DFT results

Formula, Space group, System, Theory, Result
3C-SiC, F-43m, Pt on C's site, r2SCAN meta-GGA, Bader charge on Pt for defect charge state q = +2 -1.78 e; Bader charge on Pt for defect charge state q = +1 -1.82 e; Bader charge on Pt for defect charge state q = 0 -1.82 e
alpha-Si3N4, -, "Pt_Si defect, Wyckoff position 6c, coordinated by 4 N at an average distance of 1.74 Å", r2SCAN meta-GGA, Bader charge on Pt for defect charge state q = +2 1.39 e; Bader charge on Pt for defect charge state q = +1 1.26 e; Bader charge on Pt for defect charge state q = -1 0.86 e; Bader charge on Pt for defect charge state q = -2 0.54 e; Bader charge on Pt for defect charge state q = -3 0.02 e; Bader charge on Pt for defect charge state q = -4 -0.47 e